Simulation summary

We ran r²SCAN on NiThY2 (space group No. 62) and found that its crystal density is 7.14 g/cm^3, its energy above the convex hull of competing phases is 8 meV/atom, its cohesive energy Ec is 4.91 eV per atom and its total DOS at the Fermi energy is 0.93 per eV per atom.

When Hf3TiC4 (space group R-3m) is calculated with r²SCAN, the crystal density is 10.99 g/cm^3, the energy above the convex hull of competing phases is 34 meV/atom, the cohesive energy Ec is 7.80 eV per atom and the total DOS at the Fermi energy is 0.12 per eV per atom.